Simulation summary

SiI(CH<sub>3</sub>)<sub>3</sub> on Mo(110) was studied in detailed balance with unit sticking on optB88-vdW//rev-vdW-DF2 (remark: the same calculation in rev-vdW-DF2 missed its lab check on binding energies), where its lg(k<sub>des</sub>/s⁻¹) at T = 200 °C equals 4.3, its lg(k<sub>des</sub>/s⁻¹) at T = 300 °C equals 6.3 and its lg(k<sub>des</sub>/s⁻¹) at T = 400 °C equals 7.7.
Within detailed balance with unit sticking on optB88-vdW//rev-vdW-DF2, RuF3 adsorbed on Ru(0001) (remark: the same calculation in rev-vdW-DF2 missed its lab check on binding energies; some starts fell apart, so it may be short-lived) is found to have a lg(k<sub>des</sub>/s⁻¹) at T = 200 °C of -28.2, a lg(k<sub>des</sub>/s⁻¹) at T = 300 °C of -20.0 and a lg(k<sub>des</sub>/s⁻¹) at T = 400 °C of -14.2.
Within detailed balance with unit sticking on RPBE//rev-vdW-DF2, MoOI<sub>4</sub> on Si-terminated h-MoSi<sub>2</sub>(10-11) (remark: the same calculation in rev-vdW-DF2 missed its lab check on binding energies) is found to have a lg(k<sub>des</sub>/s⁻¹) at T = 200 °C of 0.3, a lg(k<sub>des</sub>/s⁻¹) at T = 300 °C of 3.5 and a lg(k<sub>des</sub>/s⁻¹) at T = 400 °C of 5.7.